DFT results

With transition-state theory on rev-vdW-DF2//r2SCAN+rVV10, we obtain for the reaction MoOF5* + H2 → MoHOF4* + HF on amorphous HfO<sub>2</sub> substrate (OH coverage 6.7 nm⁻²) bearing the MoF<sub>5</sub>* and F* fragments of MoF<sub>6</sub> in a relaxed configuration where Mo has pulled one O off the surface (1.19 nm² cell, gas at 10 Pa) (remark: not checked against measurements; a higher saddle may lie on the way; an unconfirmed saddle; one patch of a glass that a learned potential made; the precursor's own reaction is doubtful; with estimated vibrations) an E<sub>a</sub>(from adsorbed state, 250 °C) in the Arrhenius rate law of 1.41 eV, a decadic logarithm of the rate coefficient in s⁻¹ for reaction out of the adsorbed state at 250 °C of -1.6, a log10 of the rate constant of the reverse reaction in s⁻¹ at 250 °C of 10.2 and a decadic logarithm of the reaction probability per incident molecule at 250 °C of -15.0.
With transition-state theory on rev-vdW-DF2//r2SCAN+rVV10, we obtain for the reaction O-[C2H6ClSi]* + MoCl5 → O-MoCl4* + [C2H6ClSi]Cl at a full inhibitor layer of dichlorodimethylsilane (bound by SiMe2Cl2 + H* → SiC2H6Cl* + HCl; 3.6 per nm²) on amorphous Al2O3 with 7.2 OH per nm² (1.11 nm² cell, gas at 10 Pa) (remark: not checked against measurements; from a constrained structure, not a true saddle; one patch of a glass that a learned potential made; the slab has a lower form; with estimated vibrations) an E<sub>a</sub>(from adsorbed state, 400 °C) in the Arrhenius rate law of 3.36 eV, a decadic logarithm of the rate coefficient in s⁻¹ for reaction out of the adsorbed state at 400 °C of -14.8 and a decadic logarithm of the reaction probability per incident molecule at 400 °C of -28.9.